Computed values

We ran PBE on Sn2Pb2Ga (space group P2/c, No. 13) (remark: doubtful: it includes the strain energy of another functional's geometry) and found that its heat of formation is 0.06 eV per atom.

We ran MACE-MPA-0 (machine-learned potential) on a (11-20)-oriented surface of SnCdP2 (space group R3m, No. 160) (6.3 Å film) and found that its surface formation energy is 0.46 J m⁻².